Simulation summary

formula; space group; system; method; remark; result; measured
RuNiSi4 (ruthenium nickel silicide); P4/mmm; neutral Si antisite on the Ni site, 24-site supercell; DFT (PBE); -; DOS within ~0.4 eV of EF 0.281 states/eV per atom; -
cubic SrF2 (111); -; film thickness 10.2 Å; r2SCAN meta-GGA; -; theoretical VBM–CBM gap 7.2 eV; -
berndtite (SnS2); P-3m1; 2D sheet, 4 monolayers; GLLB-SC; doubtful: differences from other cells or methods may come from unequal k-meshes, smearings or other settings; me* 0.42 m_0; -
intermetallic YCu (110); Pm-3m; film thickness 7.4 Å; DFT (PBE); -; "average nearest-neighbor distance 2.929 Å; z_max − z_min of the slab's atomic positions 4.913 Å; minimum interatomic distance 2.847 Å"; -
Pt2GeSi; -; slab cut parallel to the (100) plane, with a thickness of about 7 Å, orientation given in the ordered crystal's own axes; DFT-LDA; -; DOS within ~0.2 eV of EF 0.393 states/eV per atom; -
bcc Fe (001); Im-3m; film thickness 9.9 Å; DFT (PBEsol); doubtful: it includes the strain energy of another functional's geometry; E_surf 3.0 J/m^2; Fe (bcc, Im-3m): mean surface energy = 2.1 J/m²
WMoS4 (tungsten molybdenum sulfide); Pm; -; revTPSS; doubtful: it includes the strain energy of another functional's geometry; E_f -0.9 eV per atom; -
BiBr3 (bismuth bromide); P-31m; 2D sheet, 2 monolayers; PBE+D3(BJ); -; cleaving energy 0.2 J/m^2; -